{"formula": "zinc-blende Si0.5Ge0.5", "case": "interstitial W, ordered alloy, lowest-energy configuration for each charge state", "xc": "HSE06", "remark": "not checked against measurements", "minimum principal component of the elastic dipole tensor, charge state +1, Fermi level at the valence band maximum (positive for expansion) [eV]": 3.4, "middle eigenvalue of the elastic dipole tensor, charge state +1, EF at the valence band maximum (positive for lattice expansion) [eV]": 3.4, "most positive principal value of the elastic dipole tensor for charge state +1, Fermi level pinned at the VBM (positive for an expansive defect) [eV]": 4.0}
{"formula": "gas-phase dissociative electron attachment e⁻ + HNEtMe → NHEt + CH3⁻", "case": "parent molecule: ethylmethylamine", "xc": "ωB97M-V//ωB97X-D3(BJ)", "remark": "not checked against measurements", "thermochemical reaction threshold ΔE(0 K) [eV]": 3.37}
{"formula": "Ir", "sg": "Fm-3m", "case": "jump of one solute Re atom into a neighboring Ir vacancy, 2.72 Å jump with fractional vector 0, 0.5, 0.5", "xc": "PBEsol + a wind-force scattering model", "remark": "the same calculation in r2SCAN missed its lab check; not relaxed in its magnetic state; its sign is often wrong in transition metals", "K (= Z*w·ρ, j ∥ jump direction, negative along the electron flow) [uOhm cm]": 163}
{"formula": "5 Ta atoms clustered on an α-cristobalite SiO2(101) surface having 4.9 single surface hydroxyls (one OH per Si) per nm²", "case": "most stable configuration found, no reaction with the surface", "xc": "rev-vdW-DF2", "remark": "the same calculation in r2SCAN+rVV10 missed its lab check; may include a change of the surface itself; rests on an intact structure that is metastable against reacting with the surface", "energy per atom relative to the bulk metal [eV]": 3.06, "binding energy per atom relative to free atoms (positive = bound) [eV]": 5.20}